Simulation summary

Calculations on Nb8Al (Fmmm) with DFT-HSE06 yield a formation energy from the elements of -0.07 eV atom⁻¹.
With DFT-PBEsol, we obtain for W2TaMo3 (Cmm2, orthorhombic) a lowest zone-center optical phonon frequency (negative if imaginary) of 62.17 cm-1, an EPC constant λ of 0.286 and an electronic mean free path ℓ at 300 K of 16.33 nm.
With DFT-HSE06, we obtain for Sc2InN3 (P-3m1, trigonal) (external pressure of 8 GPa) a computed bandgap of 2.09 eV.
With DFT-PBEsol, we obtain for Ge3Si (Pmma, orthorhombic) an atomic volume of 22.0 Å3/atom.
Calculations on BaSn2Te3 (P-3m1, trigonal) with DFT-r2SCAN yield an atomic volume of 36.3 Å3/atom.
Calculations on RbNaAuSb (Ama2, orthorhombic) with DFT-PBEsol yield an atomic volume of 31.4 Å3/atom.
Calculations on SrCaPd2Zn (Imm2) with AM05 yield an atomic volume of 21.9 Å3/atom.
With optB88-vdW+U, we obtain for MgVI4 (R-3m, rhombohedral) a net magnetization of 0.50 Bohr magnetons per atom.
Calculations on BaSbAs (Amm2, orthorhombic) with PET-MAD-S 1.6 (machine-learned potential) yield a shear modulus (VRH average) of 21.46 GPa, an E_VRH of 53.85 GPa, a Hill-averaged Poisson ratio of 0.254, an aggregate compressional wave velocity VP of 3.387 km s⁻¹, a transverse elastic wave velocity in the polycrystal of 1.944 km s⁻¹ and an elastic Debye temperature θD of 201.3 K.
Calculations on Ta3Nb (Fm-3m, cubic) with DFT-PBEsol yield an atomic volume of 17.6 Å3/atom.
Calculations on Sc2H2IBr3 (P3m1, trigonal) with DFT (LDA) yield a K0 of 38 GPa.
Calculations on TaNiCuZn (F-43m, cubic) with DFT-r2SCAN yield an atomic volume of 13.1 Å3/atom.
Calculations on germanium(IV) sulfide (P3_121, trigonal) ((0001) biaxial strain, ε = -1.5%) with DFT-r2SCAN yield a computed bandgap of 2.23 eV. Experiment gives unstrained GeS2 (phase not stated) a band gap of 3.4 eV.
With DFT-HSE06, we obtain for CdZn5S3Te3 (P3m1, trigonal) (fixed MgZn5S3Te3 cell) a computed smallest direct gap of 0.642 eV.
Calculations on Rb2PdF6 (P-3m1, trigonal) (fixed K2PdF6 cell) with DD-r2SCANH yield a computed bandgap of 7.09 eV.
With DFT-r2SCAN, we obtain for Ta2VCo (Immm, orthorhombic) (remark: doubtful) a net magnetization of 0.03 Bohr magnetons per atom.
With PET-OMAD-S (machine-learned potential), we obtain for Na2InAlSe2S2 (C2) a K0 of 26 GPa.
Calculations on Cu2SnS3 (Imm2) (+2% biaxial strain in the (001) plane, other dimensions held) with DFT-PBEsol yield a lowest zone-center optical phonon frequency (negative if imaginary) of 67.38 cm-1.
Calculations on Hf2TiInC (P4/mmm, tetragonal) with SG4 yield an average DOS within approximately ±0.2 eV of the Fermi level of 0.658 states/eV per atom.
With r2SCAN+rVV10, we obtain for PbZnSeTe (R3m, rhombohedral) a formation energy from the elements of -0.45 eV atom⁻¹.
Calculations on V3S4Se2 (P3m1) (on the lattice of Sn3S4Se2) with PBEsol+DMFT yield a computed bandgap of 0.00 eV.
With r2SCAN+D4, we obtain for BeHgZnS3 (Imm2) (-1.5% biaxial strain in the (100) plane) a static dielectric constant ε0 of 14.1.
With DFT-PBEsol, we obtain for TiCr2 (Fd-3m, cubic) ([001], [110] shear strain component = +2.25%) (remark: without LO-TO splitting) a highest Γ-point phonon frequency of 425 cm-1.
Calculations on HfTi2Au2NiAl3 (Amm2, orthorhombic) with DFT-PBEsol yield an atomic volume of 16.1 Å3/atom.